DFT results

Compound	Case	Method	Remark	Result
bare copper(111)	reaction [CH3O3S]* + Ru(EtCp)2 → EtCp* + [CH3O3S]Ru(EtCp) (Ru(EtCp)2 = bis(ethylcyclopentadienyl)ruthenium) at a full inhibitor layer of methanesulfonic acid (bound by MeSO3H → CH3SO3* + ½ H2; 5.4 per nm²), 1.48 nm² periodic slab model	optB88-vdW//r2SCAN+rVV10	not checked against measurements; a higher saddle may lie on the way; a surface atom is drawn up, over an unknown barrier; an inhibitor lifts off the surface, over an unknown barrier; from a constrained structure, not a true saddle; the reference layer relaxed to a lower form; the true top may be higher	transition-state energy (relative to the separated reactants) 2.77 eV; activation barrier (from the adsorbed state) 3.61 eV
amorphous Si3N4 surface with 4.3 NH2 nm⁻² and 4.3 NH nm⁻²	reaction N-H* + Ru(tmm)(CO)3 → N-Ru(CO)3(tmm·H)* (Ru(tmm)(CO)3 = tricarbonyl(trimethylenemethane)ruthenium) at a full inhibitor layer of trichloro(propyl)silane (bound by Si(nPr)Cl3 + H* → SiC3H7Cl2* + HCl; 2.6 per nm²), 1.16 nm² periodic slab model	ωB97M-V//r2SCAN+rVV10	not checked against measurements; a higher saddle may lie on the way; from a constrained structure, not a true saddle; its edge-sharing tetrahedra may be unusually reactive; one patch of a glass that a learned potential made; the slab has a lower form	transition-state energy (relative to the separated reactants) 2.12 eV; activation barrier (from the adsorbed state) 2.80 eV; shift of the transition-state energy by the inhibitor (inhibited less uninhibited surface, each at its best site) 1.57 eV
amorphous Al2O3 with 7.2 OH per nm²	reaction MoCl5 → MoCl4* + Cl* at a full inhibitor layer of acetic acid (bound by AcOH + OH* → C2H3O2* + H2O; 5.4 per nm²), 1.11 nm² cell	HSE06-D3(BJ)//r2SCAN+rVV10	not checked against measurements; from a constrained structure, not a true saddle; one patch of a glass that a learned potential made; the reference layer relaxed to a lower form; the slab has a lower form	transition-state energy (relative to the separated reactants) 2.45 eV; activation barrier (from the adsorbed state) 3.67 eV; shift of the transition-state energy by the inhibitor (inhibited less uninhibited surface, each at its best site) 4.42 eV
bare molybdenum(110)	reaction MoO2Cl2 → MoO2Cl* + Cl* at a full inhibitor layer of hexafluoroacetylacetone (enol) (bound by Hhfac → C5HO2F6* + ½ H2; 2.6 per nm²), 1.54 nm² periodic slab model	r2SCAN+rVV10	not checked against measurements; the top may be a constrained point on the way into the layer	transition-state energy (relative to the separated reactants) 1.30 eV
bare W(110)	reaction MoO2Cl2 → MoOCl2* + O* at a full inhibitor layer of butanal (bound by butanal → C4H7O* + ½ H2; 4.0 per nm²), 1.48 nm² cell	optB88-vdW//r2SCAN+rVV10	not checked against measurements; the inhibitors move aside, over an unknown barrier	transition-state energy (relative to the separated reactants) -1.54 eV; shift of the transition-state energy by the inhibitor (inhibited less uninhibited surface, each at its best site) 2.75 eV; reaction energy (from the separated reactants to the adsorbed products) -1.94 eV
amorphous SiO2 with 4.1 OH per nm²	reaction O-[C6H15Si]* + HfCl4 → O-HfCl3* + [C6H15Si]Cl at a full inhibitor layer of butyl(dimethylamino)dimethylsilane (bound by SiMe2(nBu)(NMe2) + H* → SiC6H15* + C2H7N; 2.1 per nm²), less one molecule per cell,, 1.45 nm² cell	ωB97M-V//r2SCAN+rVV10	not checked against measurements; one patch of a glass that a learned potential made; the slab has a lower form	transition-state energy (relative to the separated reactants) 0.43 eV; activation barrier (from the adsorbed state) 1.45 eV; reaction energy (from the separated reactants to the adsorbed products) -0.68 eV; reaction energy (from the separated reactants to the separated products) -0.07 eV
amorphous Si36O75H6 cell representing SiO2 with one OH per six silicon atoms	reaction Si-OH + NH3 → Si-NH2 + H2O of one molecule with one Si-OH bond, min. found across such bonds	PBE0-D3(BJ) on r2SCAN+rVV10 geometries	barely checked against measurements; the glass is a bond-switching model; probably about 0.2 eV too low, to judge by coupled cluster on molecules	transition-state energy (relative to the free gas and the empty glass) 0.84 eV
amorphous HfO2 with 6.7 OH/nm²	reaction O-[C3H9Si]* + Hf(NMe2)4 → O-Hf(NMe2)3* + [C3H9Si]NMe2 (Hf(NMe2)4 = tetrakis(dimethylamido)hafnium) at a full inhibitor layer of chlorotrimethylsilane (bound by SiMe3Cl + H* → SiC3H9* + HCl; 2.5 per nm²), less one molecule per cell,, 1.19 nm² periodic slab model	HSE06-D3(BJ)//r2SCAN+rVV10	not checked against measurements; from a constrained structure, not a true saddle; one patch of a glass that a learned potential made; other bonds change too	transition-state energy (relative to the separated reactants) -0.18 eV; activation barrier (from the adsorbed state) 1.10 eV
bare Ru(0001)	reaction Ru(C6H6)(chd) → Ru(chd)* + C6H6* (Ru(C6H6)(chd) = (benzene)(1,3-cyclohexadiene)ruthenium) at a full inhibitor layer of (dimethylamino)trimethylsilane (bound by SiMe3(NMe2) → SiC5H14N* + ½ H2; 1.9 per nm²), 1.57 nm² cell	optB88-vdW//r2SCAN+rVV10	not checked against measurements; from a constrained structure, not a true saddle; the inhibitors move aside, over an unknown barrier; the top may be a constrained point on the way into the layer	transition-state energy (relative to the separated reactants) 0.19 eV; shift of the transition-state energy by the inhibitor (inhibited less uninhibited surface, each at its best site) 2.58 eV
amorphous hydrogenated silicon carbonitride (a-SiCN:H) containing 39 at.% hydrogen (Si36N22C28H54 model)	reaction Si-CH3 + HF → Si-F + CH4 of one molecule with one Si-CH3 bond, attack at the Si of one SiN2C2 unit, 1.87 Å bond taken as typical, leaving C attached to 3 H and 1 Si at 107°, 111° and 115° to this bond	r2SCAN+rVV10	barely checked against measurements; the glass is a bond-switching model; probably about 0.2 eV too low, to judge by coupled cluster on molecules	transition-state energy (relative to the free gas and the empty glass) 1.50 eV; activation barrier (from the molecule's lowest state beside the bond) 1.22 eV
bare (100) face of TiN	reaction Ru(EtCp)2 → C14H17Ru* + H* (by C-H scission, on the surface's metal atoms; Ru(EtCp)2 = bis(ethylcyclopentadienyl)ruthenium) at a full inhibitor layer of trimethoxy(propyl)silane (bound by Si(nPr)(OMe)3 → SiC5H13O2* + CH3O*; 1.7 per nm²), 1.78 nm² periodic slab model	optB88-vdW//r2SCAN+rVV10	not checked against measurements; from a constrained structure, not a true saddle; other bonds change too	transition-state energy (relative to the separated reactants) 1.47 eV; shift of the transition-state energy by the inhibitor (inhibited less uninhibited surface, each at its best site) 1.26 eV
OSG network (SiCOH) of composition Si27C18O45H54 with 1.5 silicon atoms per CH3 group	reaction Si-O + H2O → Si-OH + H-O of one molecule with one Si-O bond, averaged over 3 representative bonds	rev-vdW-DF2 on r2SCAN+rVV10 geometries	barely checked against measurements; the glass is a bond-switching model; probably about 0.2 eV too low, to judge by coupled cluster on molecules	transition-state energy (relative to the free gas and the empty glass) 1.35 eV; activation barrier (from the molecule's lowest state beside the bond) 1.70 eV
disordered RuO2 layer on Ru(0001), with 3.8 OH per nm² (a model of ruthenium's native oxide)	reaction Ru(tmm)(CO)3 → Ru(tmm)(CO)2* + CO (Ru(tmm)(CO)3 = tricarbonyl(trimethylenemethane)ruthenium) at a full inhibitor layer of butanethiol (bound by BuSH + OH* → C4H9S* + H2O; 3.8 per nm²), 1.57 nm² cell	rev-vdW-DF2//r2SCAN+rVV10	not checked against measurements; a higher saddle may lie on the way; from a constrained structure, not a true saddle; its electronic state is in doubt; one patch of a glass that a learned potential made; other bonds change too; the true top may be higher	transition-state energy (relative to the separated reactants) 2.67 eV; activation barrier (from the adsorbed state) 3.20 eV; shift of the transition-state energy by the inhibitor (inhibited less uninhibited surface, each at its best site) 2.08 eV